| Compound | Space group | System | Theory | Remark | Transverse ordinary magnetoresistance Δρ/ρ_0 (three-axis mean, B × mean free path = 100 T·nm) [%] | Transverse ordinary magnetoresistance Δρ/ρ_0 (three-axis mean, B × mean free path = 1000 T·nm) [%] | Orbital Δρ/ρ (B ∥ I, three-axis average, Bℓ = 100 T nm) [%] | Orbital Δρ/ρ (B ∥ I, three-axis average, Bℓ = 1000 T nm) [%] |
|---|---|---|---|---|---|---|---|---|
| K3Au5Tl | Imma | crystal structure from r2SCAN, cell edges a, c, b in order of increasing length | r2SCAN with spin–orbit coupling + Boltzmann transport with a constant mean free path | not checked against measurements | 3.5 | 83 | 2.0 | 29 |
| LaCuSn | P63/mmc | r²SCAN geometry | r2SCAN + Boltzmann transport with a constant mean free path | not checked against measurements | 2.1 | 91 | 0.31 | 7.6 |
| Ba2BiSb2 | Immm | structure optimized with r2SCAN, axes chosen so that c > b > a | r2SCAN with spin–orbit coupling + Boltzmann transport with a constant mean free path | not checked against measurements; without dispersion, so weakly bound layers or chains may lie too far apart | 0.72 | 23 | 0.44 | 11 |
| SrZn11 | I41/amd | r2SCAN structure | r2SCAN with spin–orbit coupling + Boltzmann transport with a constant mean free path | not checked against measurements | 3.3 | 61 | 1.6 | 18 |
| Li2PdGa | F-43m | r2SCAN structure | HSE06 + Boltzmann transport with a constant mean free path | not checked against measurements | 0.40 | 17 | 0.17 | 5.9 |
| MoNiP | P-62m | r²SCAN geometry | r2SCAN with spin–orbit coupling + Boltzmann transport with a constant mean free path | not checked against measurements | 0.83 | 23 | 0.26 | 5.4 |
| LaMgSi2 | I41/amd | r2SCAN structure | r2SCAN with spin–orbit coupling + Boltzmann transport with a constant mean free path | not checked against measurements | 3.5 | 70 | 1.2 | 15 |
| Be4B | P4/nmm | r2SCAN structure | r2SCAN + Boltzmann transport with a constant mean free path | not checked against measurements | 0.24 | 12 | 0.088 | 4.5 |